Calculated properties

With r²SCAN, we obtain for NbFe4In in F-43m an ε″ (interband, 0.5 eV) of 88, an ε″ (interband, 0.75 eV) of 58, an ε″ (interband, 1 eV) of 40, an ε″ (interband, 1.25 eV) of 34, an ε″ (interband, 1.5 eV) of 35 and an ε″ (interband, 2 eV) of 25.
Calculations on CuPdSe₂ in Pmna with r²SCAN yield an ε″ (interband, 3 eV) of 7.4 and an ε″ (interband, 5 eV) of 6.3.
Calculations on Ti₂NiAl in P4/mmm with r²SCAN yield an ε″ (interband, 0.5 eV) of 59, an ε″ (interband, 0.75 eV) of 39, an ε″ (interband, 1 eV) of 40, an ε″ (interband, 1.25 eV) of 28, an ε″ (interband, 1.5 eV) of 25 and an ε″ (interband, 2 eV) of 23.
With r²SCAN, we obtain for RhPt5Zn6 in P2/m an ε″ (interband, 3 eV) of 11 and an ε″ (interband, 5 eV) of 6.3.
Calculations on Pd₅Au₂Al in I4/mmm with r²SCAN yield an ε″ (interband, 0.5 eV) of 58, an ε″ (interband, 0.75 eV) of 76, an ε″ (interband, 1 eV) of 59, an ε″ (interband, 1.25 eV) of 41, an ε″ (interband, 1.5 eV) of 29 and an ε″ (interband, 2 eV) of 20.
With r²SCAN, we obtain for RhIrGe4 in C2/c an ε″ (interband, 0.5 eV) of 48, an ε″ (interband, 0.75 eV) of 31, an ε″ (interband, 1 eV) of 30, an ε″ (interband, 1.25 eV) of 32, an ε″ (interband, 1.5 eV) of 24 and an ε″ (interband, 2 eV) of 14.
With r²SCAN, we obtain for BaPdP in P213 an ε″ (interband, 3 eV) of 10 and an ε″ (interband, 5 eV) of 5.6.
With r²SCAN, we obtain for TiSnSe in P4/nmm an ε″ (interband, 0.5 eV) of 6.8, an ε″ (interband, 0.75 eV) of 11, an ε″ (interband, 1 eV) of 17, an ε″ (interband, 1.25 eV) of 20, an ε″ (interband, 1.5 eV) of 19 and an ε″ (interband, 2 eV) of 21.